Computed values

formula; space group; case; method; result
GaN; P6_3mc; recoiling Ga atom, wurtzite phase, recoil atom with 4 N bonds, 192-atom simulation cell, 0 K, recoil direction [0.78 0.11 -0.89 -1] at 52° to a bonded neighbour, trajectory missing the Ga atom 4.4 Å ahead by 1.1 Å, one trajectory, 29.7 eV recoil; r2SCAN molecular dynamics; "number of vacant Ga sites left 1; number of vacant N sites left 0.00; number of atoms left out of place (interstitial, shifted or on another element's site) 1; number of atoms that took a like atom's site 0.00; final distance of the struck atom from its site 4.3 Å"
InGaZnO4; -; recoiling O atom, layered, Ga/Zn ordered, cell edges b < a < c, bound to 1 Ga and 3 In, 182 atoms in the cell, 0 K, PKA direction [-1 0.49 -0.37] (60° from the nearest bond direction), aimed 0.8 Å wide of the Zn atom 3.7 Å ahead, one 20.6 eV recoil trajectory; r2SCAN molecular dynamics; "number of vacant Ga sites left 0.00; number of vacant In sites left 0.00; number of vacant O sites left 1; number of vacant Zn sites left 0.00; number of atoms left out of place (interstitial, shifted or on another element's site) 2; number of atoms that took a like atom's site 0.00"